CrLiTe2 (R-3m, no. 166)
functional: PBEsol+DMFT
computed band gap: 0.35 eV

TeTi3 (Pm-3n, no. 223), uniaxial strain ∥ [001]: -1%
functional: r²SCAN+SOC
volume: 17.3 Å³ per atom

HfS3TeV (P3m1, no. 156), -3% (0001) biaxial strain
functional: r²SCAN+rVV10
volume: 21.6 Å³ per atom

O5PV (C2/c, no. 15)
functional: DSH
computed band gap: 2.78 eV

C4H8N10O8 (P-1, no. 2), -1.6% (010) biaxial strain
functional: rVV10
remark: doubtful
hole mass (harmonic mean over directions): 4.262 m_e

LiO6Pb2Ti (I4/m, no. 87)
functional: v2-sregTM
computed band gap: 0.00 eV

Co10Ta5V (Immm, no. 71), -1.5% (001) biaxial strain
functional: PBEsol+DMFT
largest lasting moment of a d shell in the paramagnet: 0.451 μB
largest instantaneous moment of a d shell: 1.859 μB
mass enhancement of the quasiparticles: 1.411

Bi2CdS4 (R-3m, no. 166)
functional: rev-vdW-DF2
computed smallest direct gap: 0.746 eV